Simulation summary

formula, space group, case, functional, remark, result
(101) surface of α-cristobalite SiO2 with a single-silanol density of 4.9 nm⁻², -, "C atom (in C8H26N4Zr; bonded to 3 H and N; one of 8 alike) of reacted Zr(NMe2)4 (turned into C8H26N4Zr (with H2 from the slab, on O)), coverage 0.61 per nm²", r2SCAN on r2SCAN+rVV10 geometries, other products may be lower, "Bader charge of C (ground state) 0.37 e; Bader charge of C (with the core hole, counting its charge) -0.74 e; adsorbate's gain of Bader electrons with the core hole (which overstates the charge transfer) 0.10; range of the initial-state C 1s shifts over the like atoms (highest less lowest) 0.49 eV"
"Si(111), with one Cl on each top Si atom", -, "recoil ejection of SiCl from the surface, kick along the outward normal to the group SiCl as a whole, which has 3 Si-Si bonds to the surface and whose Si lies 2.06 Å below the highest atom, 1.15 nm² cell at 0 K, one trajectory after a recoil of 8.435 eV", r2SCAN molecular dynamics, -, kinetic energy of the SiCl along the normal (at 10.17 fs) 7.57 eV; kinetic energy of the SiCl along the normal (at 21.46 fs) 5.55 eV; kinetic energy of the SiCl along the normal (at 36.68 fs) 3.15 eV; kinetic energy of the SiCl along the normal (at 53.64 fs) 1.92 eV; kinetic energy of the SiCl along the normal (at 78.43 fs) 1.18 eV; kinetic energy of the SiCl along the normal (at 106.38 fs) 0.82 eV
zinc-blende ZnSe, -, C substitutional on Zn, DD-RSH-CAM, -, zero phonon line (hole capture at charge 0) 1.76 eV; relaxation energy (hole capture at charge 0) 0.75 eV; mean phonon energy (hole capture at charge 0) 20 meV; lower bound on the Huang Rhys factor (hole capture at charge 0) 37.2; classical barrier to nonradiative capture (hole capture at charge 0) 0.34 eV; emission peak if radiative (hole capture at charge 0) 1.01 eV
Ti(N(CH3)2)3 adsorbed on N/Ti-terminated TiN(100), -, -, rev-vdW-DF2, this method missed its lab check, "formation energy (against Ti(s), CH4(g), NH3(g) and H2(g)) 2.24 eV"
bare Cu(111), -, "RuO4 adsorbed on a full inhibitor layer of benzotriazole (bound by benzotriazole → C6H4N3* + ½ H2; 4.7 per nm²), 1.48 nm² cell", r2SCAN+rVV10, "not checked against measurements; it binds more strongly between the inhibitors; the adsorbed precursor is ionized, so this holds only at about one per cell", molecular adsorption energy (negative if bound) -0.75 eV
conversion of adsorbed CH2C(CH)CH2 and adsorbed oxygen into adsorbed CH2C(C)CH2 and adsorbed OH on Ru(10-11), -, -, harmonic transition-state theory on optB88-vdW//rev-vdW-DF2, the same calculation in rev-vdW-DF2 missed its lab check on barriers, "log10 of the forward rate constant in s⁻¹ (200 °C, per site at unit coverages) 1.4; log10 of the forward rate constant in s⁻¹ (300 °C, per site at unit coverages) 3.4; log10 of the forward rate constant in s⁻¹ (400 °C, per site at unit coverages) 4.9; log10 of the backward rate constant in s⁻¹ (300 °C, per site at unit coverages) 3.9"
I⁻ + SiHFCl⁺ ion-pair channel of gas-phase SiHFClI under electron impact, -, -, PBE0-D3(BJ)//ωB97X-D3(BJ), not checked against measurements, thermochemical threshold energy at 0 K 8.39 eV
gas-phase reaction GaMe3 + NH3 → GaMe2(NH2) + CH4, -, -, ωB97M-V//PBE0-D3(BJ), not checked against measurements; the barrier from the reactants' complex may be much higher, "activation enthalpy at 298 K (one step, from separated reactants) 71.9 kJ/mol; Gibbs energy of activation at 298 K and 1 bar (one step, from separated reactants) 117 kJ/mol; Gibbs energy of activation at 500 K and 1 bar (one step, from separated reactants) 147 kJ/mol; Gibbs energy of activation at 700 K and 1 bar (one step, from separated reactants) 176 kJ/mol"
anatase polymorph of TiO2 doped substitutionally with 1 Sc (for Ti) and interstitially with 1 H per 8 formula units, -, "lowest arrangement found, stress-free, space group Cm", DD-PBE0 on r2SCAN+rVV10 geometries, not checked against measurements, calculated band gap 3.65 eV
"Σ3 (112) symmetric tilt grain boundary about the [1-10] axis in CsCl-type NiAl, with W substituting for Ni", -, 2.49 solute atoms per nm², r2SCAN + Landauer transport, this method missed its lab check on pure metals' clean boundaries; may not be converged, specific resistance added to the clean boundary's 0.448 fΩ m²; specific resistance 0.739 fΩ m²; mean electron reflection probability 43.6 %; Landauer conductance per area 0.5903 ×10¹⁵ S/m²
hydroxylated monoclinic ZrO2(-111) surface (4.5 bridging OH/nm²), -, "C atom (in C3H7Cl2Si; bonded to 2 H and 2 C) of reacted Si(nPr)Cl3 (split into C3H7Cl2Si (on O and Zr) and Cl (on Zr)), coverage 0.75 per nm²", PBEsol ΔSCF on r2SCAN+rVV10 geometries, not checked against measurements; other products may be lower, core-level C 1s binding-energy shift (relative to C bonded to 2 H and 2 C in gaseous Si(nPr)Cl3) -1.85 eV
gaseous TaF2, -, name: tantalum difluoride, ωB97X-D3(BJ), a ground state's spin is unsure, Hirshfeld charge on the Ta atom 0.52 e; Hirshfeld charge on each F atom -0.26 e; Hirshfeld spin population on the Ta atom 2.98; Hirshfeld spin population on each F atom 0.01
Ruddlesden-Popper-type Sr4Ti3O10, -, "(001) film at +3% biaxial strain, space group Aea2, the ideal Ruddlesden-Popper cell's axes a ≤ b", PBEsol, "not checked against measurements; the Ruddlesden-Popper cell can't hold tilts that may lower it; the cell is polar, so this may be a frozen ferroelectric's response", ionic polarization from formal charges 24.8 μC/cm²
gas-phase dissociative ionization e⁻ + Mo(MeCp)(CO)(NO) → Mo(MeCp)(CO) + NO⁺ + 2 e⁻, -, -, r2SCAN-D4//ωB97X-D3(BJ), not checked against measurements; a ground state's spin is unsure, thermochemical threshold energy at 0 K 13.34 eV
"amorphous mixed oxide of indium, gallium and zinc in the atomic proportions 1:2:1", -, "In atom (neighbours O at 2.07, 2.09, 2.12 and 2.23 Å; nearest metal Ga at 2.87 Å; 1.93 Å from the defect) at an O vacancy (charge +1; the missing O was bonded to 1 In, 2 Ga and 1 Zn; nearest metals Ga at 1.8 Å, In at 1.9 Å, Ga at 2.1 Å, Zn at 2.5 Å and Zn at 3.5 Å)", HSE06 on r2SCAN geometries, a learned potential made the glass; this form is never the stable one in HSE06, net s spin on the atom (in its PAW sphere) 0.048 electrons; net p spin on the atom (in its PAW sphere) 0.069 electrons; net d spin on the atom (in its PAW sphere) 0.017 electrons
otherwise H-covered Ge(001)-2×1, -, "reaction PH2C(CH3)3(g) → PHC(CH3)3* + H* (dissociative adsorption) at the two atoms of one dimer (bare Ge and bare Ge), 2.56 nm² cell", HSE06-D3(BJ)//r2SCAN+rVV10, not checked against measurements, adsorption energy before reaction (negative if bound) -1.66 eV; reaction energy (from the separated reactants to the product) -2.03 eV
polar o-HfO2 co-doped on the cation sublattice with Al (6.25%) and V (6.25%), -, "stress-free, one quasi-random Hf28Al2V2O64 cell, single domain, axis 1 the long one and 3 along the polarization as counted from fluorite", r²SCAN, not checked against measurements, elastic constant C11 207 GPa; elastic constant C22 371 GPa; elastic constant C33 356 GPa; elastic constant C23 123 GPa; elastic constant C13 42 GPa; elastic constant C12 97 GPa
pristine W(110), -, "reaction phenol → C6H5O* + H* (by C-H scission), 1.13 nm² cell", optB88-vdW//r2SCAN+rVV10, not checked against measurements, reaction energy (from the separated reactants to the adsorbed products) -2.43 eV
bare α-Al2O3 (0001) substrate, -, "In atom (in CH3In; bonded to C, and to 3 O of the surface) of reacted InMe3 (split into CH3In (on O) and 2 × CH3 (on Al)), coverage 0.73 per nm²", HSE06 ΔSCF on r2SCAN+rVV10 geometries, not checked against measurements; other products may be lower, core-level In 3d5/2 binding-energy shift (relative to In bonded to 3 C in gaseous InMe3) -0.18 eV
clean GaAs (110), -, "reaction Mg(C5H5)2(g) → MgC5H5* + C5H5* (dissociative adsorption; MgC5H5 goes to the Ga atom and C5H5 to the As atom) at two top atoms that surface each other across a trough (bare Ga and bare As), 1.35 nm² cell", rev-vdW-DF2//r2SCAN+rVV10, not checked against measurements, adsorption energy before reaction (negative if bound) -0.75 eV; reaction energy (from the separated reactants to the product) 0.81 eV
amorphous phase of InGaZnO4 (3 K/ps quench), -, "O atom (neighbours Ga at 1.97 Å (which has 3 O), In at 2.20 Å (5 O), In at 2.23 Å (4 O), In at 2.37 Å (6 O); 2.64 Å from the defect) at an O vacancy (charge +1; the missing O was bonded to 1 In, 1 Ga and 2 Zn; nearest metals Ga at 1.8 Å, Zn at 1.9 Å, In at 2.5 Å, Zn at 2.8 Å and Ga at 3.6 Å)", LAK on r2SCAN geometries, not checked against measurements; a learned potential made the glass; it may ionize in a larger cell; this form is never the stable one in HSE06, isotropic ¹⁷O hyperfine coupling -91.0 MHz; principal ¹⁷O hyperfine value (smallest in size) -82.0 MHz; principal ¹⁷O hyperfine value (middle in size) -83.0 MHz; principal ¹⁷O hyperfine value (largest in size) -108 MHz
kotulskite (PdTe), -, r2SCAN structure, LAK, -, "product ρλ of resistivity and mean free path (constant mean free path, along a) 14.2 ×10⁻¹⁶ Ω m²; product ρλ of resistivity and mean free path (constant mean free path, along c) 7.68 ×10⁻¹⁶ Ω m²; product ρλ of resistivity and mean free path (constant mean free path, from the conductivity's mean over directions) 11.1 ×10⁻¹⁶ Ω m²"
bare Mo(110) surface, -, "surface Mo atom (bonded to 10 Mo, and to Cl and Si of the adsorbate; 0.2 Å above the adsorbate-free surface's top heavy atom; one of 2 alike) beside reacted Si(nPr)Cl3 (split into C3H7Si (on Mo) and 3 × Cl (on Mo)), coverage 0.89 per nm²", r2SCAN ΔSCF on r2SCAN+rVV10 geometries, "its lab check passed, but had no case like this; other products may be lower", "core-level Mo 3d5/2 binding energy (from the Fermi level, calibrated to one measured line) 227.85 eV; core-level Mo 3d5/2 binding-energy shift (relative to the substrate's own line) -0.05 eV; initial-state part of the Mo 3d5/2 shift (relative to the substrate's own line) 0.04 eV; final-state (screening) part of the Mo 3d5/2 shift (relative to the substrate's own line) -0.09 eV"
Cu-Al compound CuAl2, "I4/mcm, #140", "freestanding 1.84 nm (110) film, 17 atomic layers, both faces Al-terminated and cut 1.35 Å above the next Al layer, with 4.9 F atoms/nm² adsorbed in an ordered layer on the top face", r²SCAN, -, height of F above the film's highest atom 1.10 Å; shortest distance from adsorbed F to Al 1.85 Å
"NMe3 adsorbed on bare cubic TaN(100), distorted", -, "coverage 0.65 per nm², intact", r2SCAN+rVV10, "the thin slab distorts; the surface is metastable, as it has a lower form", shortest bond from adsorbate N to surface Ta 2.43 Å; largest change in C-N bond length on adsorption 0.030 Å
"amorphous mixed oxide of indium, gallium and zinc in the atomic proportions 2:2:1", -, "Ga atom (bonded to 5 O at 1.84 to 2.13 Å), defect-free, quenched sample 5", HSE06 on r2SCAN geometries, such values missed their lab check; a learned potential made the glass, quadrupole coupling C_Q of ⁷¹Ga 8.5 MHz
surface-bound NH on silicon-terminated Mo5Si3(110), -, -, r2SCAN+rVV10//rev-vdW-DF2, the same calculation in rev-vdW-DF2 missed its lab check, formation energy (against NH3(g) and H2(g)) -0.91 eV
Pca2_1 Hf0.5Zr0.5O2 (010) slab in vacuum (6 cation layers), -, "polar axis c, Hf and Zr in alternate planes, with 1 × (O added as a peroxide) on each face per 27 Å² cell", r2SCAN+rVV10, the same calculation in HSE06 missed its lab check; the k-mesh can miss a band edge, "ionisation energy (from the bulk band edge, face with the higher vacuum level) 7.77 eV; ionisation energy (from the bulk band edge, face with the lower vacuum level) 7.67 eV"
gas-phase dissociative ionization e⁻ + CuCp(NMe3) → CuCp + NMe3⁺ + 2 e⁻, -, -, r2SCAN-D4//ωB97X-D3(BJ), not checked against measurements, thermochemical threshold energy at 0 K 9.26 eV
polar orthorhombic (Pca21) Hf0.5Zr0.5O2 with Sc on 6.25% of the cation sites and compensating vacancies on 1.56% of the O sites, -, "(111) film at -3% biaxial strain, one quasi-random Hf15Zr15Sc2O63 cell, single domain, axis 1 the long one and 3 along the polarization as counted from fluorite", LDA, not checked against measurements, elastic constant C44 85 GPa; elastic constant C55 95 GPa; elastic constant C66 131 GPa
C, Fd-3m, "interstitial Al, charge +2, 1 unpaired electron", HSE06, "from a small supercell, whose images affect the defect strongly", on-site force constant of Al (softest direction) 37.2 eV/Å²; on-site force constant of Al (intermediate direction) 47.3 eV/Å²; on-site force constant of Al (stiffest direction) 72.1 eV/Å²
Σ5 (001) twist grain boundary in rock-salt TiC, -, -, r²SCAN, not checked against measurements, "work of separation to the crystal's plain, relaxed faces 1.57 J/m²; work of cleaving the perfect crystal on the boundary's planes 3.57 J/m²"